DFT results

harmonic transition-state theory on optB88-vdW//rev-vdW-DF2 predicts that the reaction Ir(EtCp)(cod)* + O* → Ir(cyclo[CCH2CH2CHCHCH2CH2CH])(EtCp)* + OH* on Ir(111) (cod: 1,5-cyclooctadiene) (remark: the same calculation in rev-vdW-DF2 missed its lab check on barriers; an adsorbate's ring lies on the surface, and has nearly left its metal; a lower path, on which other bonds change too, may exist) has a log10(k_rev/s⁻¹) at 300 °C, per site at unit coverages of -12.4. harmonic transition-state theory on rev-vdW-DF2 gives Si₃H₈(ads) → SiH₃SiH₂SiH₂(ads) + H(ads) on Si-terminated CoSi₂(111), iPr-dad-precovered at 0.7 nm⁻² (1.49 nm² cell, iPr-dad: 1,4-diisopropyl-1,4-diazabutadiene) (remark: this method missed its lab check on clean surfaces' barriers; an adsorbed state may be short-lived) a log10(k_rev/s⁻¹) at 300 °C, per site at unit coverages of 0.7. harmonic transition-state theory on RPBE//rev-vdW-DF2 gives H₂O* dissociation to OH* and H* on Rh(211) with 1.7 preadsorbed methylcyclopentadienyl groups per nm² (periodic surface cell of 1.78 square nanometres) (remark: the layer has a lower arrangement that the search missed; counts from the reactant's rearranged layer) a log10(k_rev/s⁻¹) at 300 °C, per site at unit coverages of 0.2. harmonic transition-state theory on RPBE//rev-vdW-DF2 gives the reaction Zr(CH3O)(MeCp)2(CH3)* → Zr(cyclo[C(CH2)CHCHCHCH])(CH3O)(MeCp)(CH3)* + H* on Al-terminated D023-ZrAl3(110) a log10(k_rev/s⁻¹) at 300 °C, per site at unit coverages of -0.2 and a reactive sticking coefficient at 300 °C (log10) of -24.0. harmonic transition-state theory on rev-vdW-DF2 gives AlH(CH₃)₂* ⟶ AlH(CH₃)* + CH₃* on Al-terminated θ-CuAl₂(001) with an hfac areal density of 2.2 per nm² (1.83 nm² cell, hfac: hexafluoroacetylacetonate) (remark: this method missed its lab check on clean surfaces' barriers; the layer rearranges into a lower form than its reference; the surface itself rearranges; counts from the reactant's rearranged layer; the search may have missed a lower arrangement of the layer) a log10(k_rev/s⁻¹) at 300 °C, per site at unit coverages of 6.3. harmonic transition-state theory on optB88-vdW//rev-vdW-DF2 gives SiH₂I₂* ⟶ SiHI₂* + H* on a 8.9 nm⁻² Cl-precovered, Si-terminated IrSi(011) surface (b < a < c) (periodic surface cell of 1.57 square nanometres) (remark: the same calculation in rev-vdW-DF2 missed its lab check on clean surfaces' barriers; only an estimate, as no saddle converged) a log10(k_rev/s⁻¹) at 300 °C, per site at unit coverages of -2.7 and a log10(reaction probability per collision from the gas) at 300 °C, site blocking by the layer ignored of -9.4. harmonic transition-state theory on optB88-vdW//rev-vdW-DF2 predicts that the reaction Ru(chd)(CO)3* + O* → Ru(cyclo[CH2CHCHCHCHCH])(CO)3* + OH* on Ru(10-11) (chd: 1,3-cyclohexadiene) (remark: the same calculation in rev-vdW-DF2 missed its lab check on barriers; an adsorbate's ring lies on the surface, and has nearly left its metal; a lower path, on which other bonds change too, may exist) has a log10(k_rev/s⁻¹) at 300 °C, per site at unit coverages of -2.9. harmonic transition-state theory on RPBE//rev-vdW-DF2 gives the reaction SiH2Cl2* → SiHCl2* + H* on Si-terminated MnP-type RhSi(011) (axes b < a < c) precovered with 4.4 CH2CHCH2 per nm² (periodic surface cell of 1.58 square nanometres) (remark: the layer rearranges into a higher form than its reference, and a lower one may exist; DFT didn't follow the whole path) a log10(k_rev/s⁻¹) at 300 °C, per site at unit coverages of -1.0 and a log10(reaction probability per collision from the gas) at 300 °C, site blocking by the layer ignored of -26.4.